First-principles data

LAK ΔSCF on r2SCAN geometries gives a Ga atom (neighbours O at 1.86, 1.91, 1.93, 1.95 and 2.17 Å; nearest metal Ga at 2.76 Å) in amorphous InGaZnO4 (defect-free, melt-quenched sample 8) (remark: not checked against measurements; a learned potential made the glass) a core-level Ga 2p binding-energy shift (relative to its element's mean in the defect-free film) of 0.30 eV.
LAK ΔSCF on r2SCAN geometries gives a Ga atom (with a share of the trapped electrons; neighbours O at 1.86, 1.94, 1.94 and 2.12 Å; nearest metal Ga at 2.54 Å; 1.7 Å from the defect) at an O vacancy (charge 0; the missing O was bonded to 3 Ga; nearest metals Ga at 1.5 Å, Ga at 1.7 Å, Ga at 2.0 Å, Ga at 2.8 Å and Ga at 3.1 Å) in amorphous Ga2O3 (remark: not checked against measurements; a learned potential made the glass) a core-level Ga 2p binding-energy shift (relative to its element's mean in the defect-free film) of -0.12 eV.